* slab model of the orthorhombic Pca21 HfO2 (010) surface (free-standing, 6 cation layers), polar axis c, 2×1 cell, bare, doped with 2 N for O and 1 O vacancy per 53 Å² cell, dopants in the second cation layer at the face with the higher vacuum level before doping: r2SCAN on r2SCAN+rVV10 geometries (remark: the same calculation in r2SCAN+rVV10 missed its lab check; the doped film is only metastable with the dopants in the middle; includes a rearrangement of a face with the dopants in the middle) segregation energy relative to the middle of the film (negative if favorable) -0.127 eV per N